With HSE06-D3(BJ)//r2SCAN+rVV10, we obtain for the reaction Hf* + 2 BF3(g) → [2 B in Hf's place, with 2 F adsorbed]* + HfF4(g) at a top Hf atom (originally bonded to 6 O) on m-HfO₂(1̄11), clean surface (1.31 nm² surface cell) (remark: not checked against measurements) a reaction energy of the conversion of -1.73 eV.
Calculations on the reaction In* + SiF4(g) → [1 Si in In's place, with 1 F adsorbed]* + InF3(g) at a top In atom (originally bonded to 5 O) on pristine bixbyite In₂O₃(111) surface (1.78 nm² surface cell) with r2SCAN+rVV10 (remark: not checked against measurements) yield a reaction energy of the conversion of 2.81 eV.
Calculations on the reaction Ti* + 2 Ga(CH3)3(g) → [2 Ga in Ti's place, with 2 CH3 adsorbed]* + Ti(CH3)4(g) at a top Ti atom (originally bonded to 5 O) on bare rutile TiO2(110) (1.15 nm² cell) with r2SCAN+rVV10 (remark: not checked against measurements; a state may be metastable; sensitive to the slab's thickness; the new atom lies far from the old one's site) yield a reaction energy of the conversion of 1.69 eV.
With HSE06-D3(BJ)//r2SCAN+rVV10, we obtain for the reaction Ga* + 2 Zn(CH3)2(g) → [2 Zn in Ga's place, with 1 CH3 adsorbed]* + Ga(CH3)3(g) at a top Ga atom (originally bonded to 3 O) on pristine β-Ga₂O₃(010) (1.37 nm² surface cell) (remark: not checked against measurements; the surface is metastable, as it has a lower form) a reaction energy of the conversion of -2.87 eV.
Calculations on the reaction Zr* + WCl6(g) → [1 W in Zr's place, with 2 Cl adsorbed]* + ZrCl4(g) at a top Zr atom (originally bonded to 6 O) on m-ZrO₂(1̄11), clean surface (1.33 nm² surface cell) with RPBE//r2SCAN+rVV10 (remark: not checked against measurements) yield a reaction energy of the conversion of -1.46 eV.